First-principles data

Compound  Space group  Case  Functional  Work function [eV]
tetragonal Ti2Ge(101) slab  I4/mcm  slab thickness = 7.8 Å  HSE06  3.6
monoclinic SrAg3Ga2(110) slab  C2/m  slab thickness = 12.4 Å  HSE06  3.2
Ni2Sn3  -  (0001) film, about 11 Å thick, with Au for the outermost Ni  r2SCAN  4.3
orthorhombic Ag7Al3(110) slab  Pmm2  slab thickness = 7.1 Å  r²SCAN+D3(BJ)  4.5
trigonal Mg3RhAg2(10-10) slab  P-3m1  slab thickness = 11.8 Å  BLYP  3.4
orthorhombic La2Ni2Au(100) slab  Cmmm  slab thickness = 7.8 Å  HSEsol  3.2
Rh3Sn  I4/mmm  (100) surface, 4.0 Å film  r2SCAN  4.7
tetragonal Ag2CuSbTe4(100) slab  I-42m  slab thickness = 9.3 Å  PBEsol  4.8